Computed values

According to PET-OMAD-S (machine-learned potential), a (1 0 0)-oriented tetragonal NbHfO4 surface in I-4m2 (6.0 Å thick film) has a specific surface energy of 0.94 J m-2.
At the DFT (PBEsol) level, a (0001)-oriented trigonal Al3Pt2 surface in P-3m1 (10.5 Å thick film) (remark: doubtful: it includes the strain energy of another functional's geometry) shows a specific surface energy of 1.63 J m-2.
According to DFT (PBE), a (11-20)-oriented ferroelectric lithium tantalate surface in R3c (5.2 Å thick film) has a specific surface energy of 0.91 J m-2.
According to MACE-MPA-0 (machine-learned potential), a (1 0 0)-oriented tetragonal MoTaN surface in P4/nmm (7.7 Å thick film) has a specific surface energy of 2.66 J m-2.